Calculated properties

Calculations on the band of the antisymmetric deformation of CH3 bonded to N (12 modes per cell) at the reacting site after the step S-H* + Hf(NMe2)4 → S-Hf(NMe2)3* + HNMe2 on (SH + H)/Ge(100)-(2×1) with one pair on every dimer and all pairs oriented alike along the row (1.3 nm² cell) with r²SCAN+rVV10 (remark: the product may have lower forms) yield a lowest harmonic frequency in the band of 1441 cm^-1, a max. harmonic freq. in the band of 1507 cm^-1, a harmonic frequency ω seen with the IR field perpendicular to the surface plane of 1476 cm^-1 and an ω_harm (E ∥ surface) of 1489 cm^-1.
With r²SCAN+rVV10, we obtain for the band of the symmetric C-H stretch of CH3 bonded to O (3 modes per cell) at the reacting site before the step O-Hf(OMe)3* + H2S → O-Hf(OMe)2(SH)* + MeOH (earlier: Hf(OMe)4 monomer binds at O-H and loses OMe as MeOH) on α-cristobalite SiO2(101) with a single-silanol density of 4.9 nm⁻² (1.6 nm² cell) (remark: such values missed their lab check in r2SCAN+rVV10) a lowest harmonic frequency in the band of 2985 cm^-1 and a max. harmonic freq. in the band of 2991 cm^-1.
Calculations on the band of the Si-O stretch of OH bonded to Si (3 modes per cell) at the reacting site before the step O-H* + HfCl4 → O-HfCl3* + HCl on (0001) surface of β-Si3N4 bearing 6.0 OH and 6.0 NH per square nanometer (1.5 nm² cell) with r²SCAN+rVV10 (remark: such values missed their lab check in r2SCAN+rVV10) yield a lowest harmonic frequency in the band of 890 cm^-1, a max. harmonic freq. in the band of 926 cm^-1, a harmonic frequency ω seen with the IR field perpendicular to the surface plane of 919 cm^-1 and an ω_harm (E ∥ surface) of 908 cm^-1.
With r²SCAN+rVV10, we obtain for the band of the rock of CH3 bonded to Pt (6 modes per cell) at the reacting site after the step Pt(MeCp)Me3 → C9H15Pt* + H* (Pt(MeCp)Me3 dissociates at a C-H bond of the ring's methyl) on bare Ru(0001) (1.0 nm² cell) (remark: such values missed their lab check in r2SCAN+rVV10; the product may have lower forms) a lowest harmonic frequency in the band of 838 cm^-1 and a max. harmonic freq. in the band of 880 cm^-1.